First-principles data

Task: estimate the HSE06 (relaxed in HSE06) result for amorphous InGaZnO4 with one O atom replaced by Cl (oxygen position formerly bound to one gallium (1.92 Å) and three zinc atoms (1.94, 1.99, 2.06 Å)) (remark: a learned potential made the glass; not checked against measurements; one site in one model).
Answer: energy of the oxygen vacancy filling reaction with half a molecule of Cl2 (defect charge 0 unfilled and +1 filled, Fermi level at the conduction band minimum, negative if favoured) -2.26 eV and energy of the oxygen vacancy filling reaction with half a molecule of Cl2 (defect charge +2 unfilled and +1 filled, Fermi level at the conduction band minimum, negative if favoured) -2.82 eV

Q: What does HSE06 give for the O-site N dopant in amorphous InGaZnO (In/Ga/Zn = 2/1/1) (at an O site with original Zn–O bonds of 1.99 and 2.02 Å and In–O bonds of 2.15 and 2.17 Å) (remark: a learned potential made the glass; not checked against measurements, and a related check on crystals missed; one site in one model)?
A: The energy of the oxygen vacancy filling reaction with half a molecule of N2 (defect charge 0 unfilled and -1 filled, Fermi level at the conduction band minimum, negative if favoured) is 0.07 eV and the energy of the oxygen vacancy filling reaction with half a molecule of N2 (defect charge +2 unfilled and -1 filled, Fermi level at the conduction band minimum, negative if favoured) is -0.52 eV.

Task: estimate the HISS result for F on O's site in amorphous In-Ga-Zn oxide (In:Ga:Zn = 10:1:1) (mean over sites) (remark: a learned potential made the glass; not checked against measurements).
Answer: energy of the oxygen vacancy filling reaction with half a molecule of F2 (defect charge +2 unfilled and +1 filled, Fermi level at the conduction band minimum, negative if favoured) -4.92 eV

Q: What does HISS give for F on O's site in amorphous In-Zn oxide (In:Zn = 2:1) (at an O site originally bonded to In at 2.09 Å, In at 2.22 Å, In at 2.25 Å, Zn at 2.47 Å) (remark: a learned potential made the glass; not checked against measurements; one site in one model; includes a lasting rearrangement of the glass)?
A: The energy of the oxygen vacancy filling reaction with half a molecule of F2 (defect charge 0 unfilled and +1 filled, Fermi level at the conduction band minimum, negative if favoured) is -4.39 eV and the energy of the oxygen vacancy filling reaction with half a molecule of F2 (defect charge +2 unfilled and +1 filled, Fermi level at the conduction band minimum, negative if favoured) is -3.39 eV.

Task: estimate the DD-PBE0 result for the O-site F dopant in amorphous InGaZnO (In/Ga/Zn = 1/3/6) (O site, original bond lengths Ga–O 1.85 Å, Zn–O 1.96 and 2.05 Å, In–O 2.63 Å) (remark: a learned potential made the glass; not checked against measurements; one site in one model).
Answer: energy of the oxygen vacancy filling reaction with half a molecule of F2 (defect charge 0 unfilled and +1 filled, Fermi level at the conduction band minimum, negative if favoured) -3.79 eV and energy of the oxygen vacancy filling reaction with half a molecule of F2 (defect charge +2 unfilled and +1 filled, Fermi level at the conduction band minimum, negative if favoured) -4.64 eV

Task: estimate the DD-PBE0 result for the O-site F dopant in amorphous InGaZnO (In/Ga/Zn = 1/1/4) (parent site O, CN = 3: Ga (1.82 Å), Zn (1.89 Å), Zn (1.92 Å)) (remark: a learned potential made the glass; not checked against measurements; one site in one model).
Answer: energy of the oxygen vacancy filling reaction with half a molecule of F2 (defect charge 0 unfilled and +1 filled, Fermi level at the conduction band minimum, negative if favoured) -4.03 eV and energy of the oxygen vacancy filling reaction with half a molecule of F2 (defect charge +2 unfilled and +1 filled, Fermi level at the conduction band minimum, negative if favoured) -5.47 eV

Q: What does HSE06 give for the N_O defect in a-In-Zn-O (In/Zn = 1/3) (on a fourfold-coordinated O site with Zn (1.97, 1.99, 2.06 Å) and In (2.22 Å) neighbors in the pristine host) (remark: a learned potential made the glass; not checked against measurements, and a related check on crystals missed; one site in one model)?
A: The energy of the oxygen vacancy filling reaction with half a molecule of N2 (defect charge 0 unfilled and -1 filled, Fermi level at the conduction band minimum, negative if favoured) is 0.04 eV and the energy of the oxygen vacancy filling reaction with half a molecule of N2 (defect charge +2 unfilled and -1 filled, Fermi level at the conduction band minimum, negative if favoured) is 0.51 eV.

Q: What does HSE06 (relaxed in HSE06) give for N on O's site in amorphous In-Ga-Zn oxide (In:Ga:Zn = 1:4:1) (at an O site originally bonded to Ga at 1.83 Å, Ga at 1.87 Å, In at 2.25 Å) (remark: a learned potential made the glass; not checked against measurements, and a related check on crystals missed; one site in one model)?
A: The energy of the oxygen vacancy filling reaction with half a molecule of N2 (defect charge 0 unfilled and -1 filled, Fermi level at the conduction band minimum, negative if favoured) is -0.31 eV and the energy of the oxygen vacancy filling reaction with half a molecule of N2 (defect charge +2 unfilled and -1 filled, Fermi level at the conduction band minimum, negative if favoured) is -1.23 eV.

Q: What does r²SCAN give for the O-site N dopant in amorphous InGaZnO (In/Ga/Zn = 4/2/3) (oxygen position formerly bound to gallium (1.80 Å), zinc (1.89 Å) and indium (2.14 Å)) (remark: a learned potential made the glass; not checked against measurements, and a related check on crystals missed; one site in one model)?
A: The energy of the oxygen vacancy filling reaction with half a molecule of N2 (defect charge 0 unfilled and -1 filled, Fermi level at the conduction band minimum, negative if favoured) is 0.37 eV and the energy of the oxygen vacancy filling reaction with half a molecule of N2 (defect charge +2 unfilled and -1 filled, Fermi level at the conduction band minimum, negative if favoured) is 0.86 eV.

Task: estimate the HISS result for the O-site F dopant in amorphous InGaZnO (In/Ga/Zn = 5/1/6) (parent site O, CN = 3: Ga (1.84 Å), In (2.06 Å), In (2.16 Å)) (remark: a learned potential made the glass; not checked against measurements; one site in one model; includes a lasting rearrangement of the glass).
Answer: energy of the oxygen vacancy filling reaction with half a molecule of F2 (defect charge 0 unfilled and +1 filled, Fermi level at the conduction band minimum, negative if favoured) -3.47 eV and energy of the oxygen vacancy filling reaction with half a molecule of F2 (defect charge +2 unfilled and +1 filled, Fermi level at the conduction band minimum, negative if favoured) -4.94 eV

Q: What does DD-PBE0 give for the O-site F dopant in amorphous InGaZnO (In/Ga/Zn = 3/1/1) (4-fold O site, pre-defect In–O distances 2.10/2.18/2.23/2.40 Å) (remark: a learned potential made the glass; not checked against measurements; one site in one model)?
A: The energy of the oxygen vacancy filling reaction with half a molecule of F2 (defect charge 0 unfilled and +1 filled, Fermi level at the conduction band minimum, negative if favoured) is -4.30 eV and the energy of the oxygen vacancy filling reaction with half a molecule of F2 (defect charge +2 unfilled and +1 filled, Fermi level at the conduction band minimum, negative if favoured) is -4.51 eV.

Q: What does DD-PBE0 give for the O-site N dopant in amorphous InGaZnO (In/Ga/Zn = 3/2/1) (at an O site with original Ga–O bonds of 1.98 and 2.11 Å and In–O bonds of 2.12 and 2.19 Å) (remark: a learned potential made the glass; not checked against measurements, and a related check on crystals missed; one site in one model)?
A: The energy of the oxygen vacancy filling reaction with half a molecule of N2 (defect charge 0 unfilled and -1 filled, Fermi level at the conduction band minimum, negative if favoured) is 0.03 eV and the energy of the oxygen vacancy filling reaction with half a molecule of N2 (defect charge +2 unfilled and -1 filled, Fermi level at the conduction band minimum, negative if favoured) is -0.79 eV.